First-principles data

According to MACE-MPA-0 (machine-learned potential), Nd2AlGaO6 [R-3] has a formation enthalpy of -3.1 eV/atom.